DFT results

Q: What does HSE06+SOC give for hole-type charge carriers in BaBiNbO6 (No. 163) (remark: The holes are so heavy that they may hop rather than move in bands, which the calculation assumes)?
A: The thermopower S with 1e+18 carriers/cm³ at 900 K is 911 μV K⁻¹, the thermopower S with 1e+19 carriers/cm³ at 900 K is 713 μV K⁻¹, the thermopower S with 1e+20 carriers/cm³ at 900 K is 514 μV K⁻¹ and the thermopower S with 1e+21 carriers/cm³ at 900 K is 316 μV K⁻¹.

Task: estimate the DFT-HSE06 result for electrons in Y4Si2O7S3 (I41/amd).
Answer: thermopower S with 1e+21 carriers/cm³ at 900 K -62 μV K⁻¹

Q: What does HSE06+SOC give for electrons in Sb2TeSe2 (R3m)?
A: The thermopower S with 1e+18 carriers/cm³ at 900 K is -2 μV K⁻¹.

Task: estimate the HSE06+SOC result for hole-type charge carriers in AgRhGeS4 (No. 74).
Answer: thermopower S with 1e+18 carriers/cm³ at 900 K 782 μV K⁻¹, thermopower S with 1e+19 carriers/cm³ at 900 K 585 μV K⁻¹, thermopower S with 1e+20 carriers/cm³ at 900 K 388 μV K⁻¹ and thermopower S with 1e+21 carriers/cm³ at 900 K 202 μV K⁻¹

Task: estimate the r2SCAN+SOC result for hole-type charge carriers in LaSe2 (No. 129) (remark: The undoped crystal's own electrons and holes change the coefficient by 10 μV/K or more up to 10²⁰ per cm³ at 300 K, up to 10²¹ at 600 K and up to 10²¹ at 900 K, and the second set's often at heavier doping and lower temperature too. Those values hang on the overlap, and on giving electrons and holes the same relaxation time. r2SCAN can close a real gap).
Answer: thermopower S with 1e+18 carriers/cm³ at 900 K 2 μV K⁻¹, thermopower S with 1e+19 carriers/cm³ at 900 K 2 μV K⁻¹ and thermopower S with 1e+21 carriers/cm³ at 900 K 0 μV K⁻¹

Task: estimate the r2SCAN+SOC result for hole-type charge carriers in LaAuGe (No. 186) (remark: The undoped crystal's own electrons and holes change the coefficient by 10 μV/K or more up to 10²⁰ per cm³ at 300 K, up to 10²⁰ at 600 K and up to 10²¹ at 900 K, and the second set's often at heavier doping and lower temperature too. Those values, of which some even have their sign reversed, hang on the overlap, and on giving electrons and holes the same relaxation time. r2SCAN can close a real gap).
Answer: thermopower S with 1e+19 carriers/cm³ at 900 K -6 μV K⁻¹ and thermopower S with 1e+20 carriers/cm³ at 900 K -3 μV K⁻¹

Task: estimate the HSE06+SOC result for electron carriers in α-LaB3O6.
Answer: thermopower S with 1e+18 carriers/cm³ at 900 K -794 μV K⁻¹, thermopower S with 1e+19 carriers/cm³ at 900 K -596 μV K⁻¹, thermopower S with 1e+20 carriers/cm³ at 900 K -398 μV K⁻¹ and thermopower S with 1e+21 carriers/cm³ at 900 K -200 μV K⁻¹

Q: What does r2SCAN+SOC give for hole-type charge carriers in Bi3AsSe3 (No. 11) (remark: The undoped crystal's own electrons and holes change the coefficient by 10 μV/K or more up to 10¹⁹ per cm³ at 300 K, up to 10²⁰ at 600 K and up to 10²⁰ at 900 K, and the second set's often at heavier doping and lower temperature too. Those values, of which some even have their sign reversed, hang on the gap, and on giving electrons and holes the same relaxation time. r2SCAN usually makes a gap too narrow. HSE06 gives these bands a gap of 0.04 eV)?
A: The thermopower S with 1e+18 carriers/cm³ at 900 K is -53 μV K⁻¹, the thermopower S with 1e+19 carriers/cm³ at 900 K is -37 μV K⁻¹ and the thermopower S with 1e+20 carriers/cm³ at 900 K is 94 μV K⁻¹.

Q: What does r2SCAN+SOC give for hole-type charge carriers in MoSeS (No. 187) (remark: The undoped crystal's own electrons and holes change the coefficient by 10 μV/K or more up to 10¹⁸ per cm³ at 600 K and up to 10¹⁹ at 900 K, and the second set's often at heavier doping and lower temperature too. Those values hang on the gap, and on giving electrons and holes the same relaxation time. r2SCAN usually makes a gap too narrow. HSE06 gives these bands a gap of 0.97 eV)?
A: The thermopower S with 1e+18 carriers/cm³ at 900 K is 8 μV K⁻¹.

Q: What does HSE06+SOC give for hole-type charge carriers in Bi6GeTe10 (No. 166)?
A: The thermopower S with 1e+18 carriers/cm³ at 900 K is -8 μV K⁻¹.

Q: What does r2SCAN+SOC give for hole-type charge carriers in Bi4Te3Se3 (No. 8) (remark: The undoped crystal's own electrons and holes change the coefficient by 10 μV/K or more up to 10¹⁸ per cm³ at 300 K, up to 10¹⁹ at 600 K and up to 10²⁰ at 900 K, and the second set's often at heavier doping and lower temperature too. Those values, of which some even have their sign reversed, hang on the gap, and on giving electrons and holes the same relaxation time. r2SCAN usually makes a gap too narrow. HSE06 gives these bands a gap of 0.21 eV)?
A: The thermopower S with 1e+18 carriers/cm³ at 900 K is -10 μV K⁻¹ and the thermopower S with 1e+19 carriers/cm³ at 900 K is 31 μV K⁻¹.

Task: estimate the HSE06+SOC result for electron carriers in ZnS (No. 156).
Answer: thermopower S with 1e+18 carriers/cm³ at 900 K -432 μV K⁻¹, thermopower S with 1e+19 carriers/cm³ at 900 K -241 μV K⁻¹ and thermopower S with 1e+20 carriers/cm³ at 900 K -87 μV K⁻¹

Q: What does HSE06+SOC give for hole-type charge carriers in CoInTeO6 (No. 149)?
A: The thermopower S with 1e+18 carriers/cm³ at 900 K is 860 μV K⁻¹, the thermopower S with 1e+19 carriers/cm³ at 900 K is 662 μV K⁻¹, the thermopower S with 1e+20 carriers/cm³ at 900 K is 463 μV K⁻¹ and the thermopower S with 1e+21 carriers/cm³ at 900 K is 266 μV K⁻¹.

Q: What does r2SCAN+SOC give for hole-type charge carriers in LaAuSb (No. 194) (remark: The undoped crystal's own electrons and holes change the coefficient by 10 μV/K or more up to 10²⁰ per cm³ at 300 K, up to 10²⁰ at 600 K and up to 10²⁰ at 900 K, and the second set's often at heavier doping and lower temperature too. Those values, of which some even have their sign reversed, hang on the overlap, and on giving electrons and holes the same relaxation time. r2SCAN can close a real gap)?
A: The thermopower S with 1e+18 carriers/cm³ at 900 K is -2 μV K⁻¹, the thermopower S with 1e+19 carriers/cm³ at 900 K is 1 μV K⁻¹ and the thermopower S with 1e+20 carriers/cm³ at 900 K is 24 μV K⁻¹.

Task: estimate the r2SCAN+SOC result for electrons in Ca4Ti3O10 (Pbca).
Answer: thermopower S with 1e+18 carriers/cm³ at 900 K -702 μV K⁻¹, thermopower S with 1e+19 carriers/cm³ at 900 K -504 μV K⁻¹, thermopower S with 1e+20 carriers/cm³ at 900 K -308 μV K⁻¹ and thermopower S with 1e+21 carriers/cm³ at 900 K -136 μV K⁻¹

Task: estimate the r2SCAN+SOC result for electron carriers in TaNiTe5 (No. 63) (remark: The undoped crystal's own electrons and holes change the coefficient by 10 μV/K or more up to 10²⁰ per cm³ at 300 K, up to 10²⁰ at 600 K and up to 10²¹ at 900 K, and the second set's often at heavier doping and lower temperature too. Those values hang on the overlap, and on giving electrons and holes the same relaxation time. r2SCAN can close a real gap. HSE06 gives these bands no gap).
Answer: thermopower S with 1e+18 carriers/cm³ at 900 K -5 μV K⁻¹, thermopower S with 1e+19 carriers/cm³ at 900 K -5 μV K⁻¹ and thermopower S with 1e+20 carriers/cm³ at 900 K -5 μV K⁻¹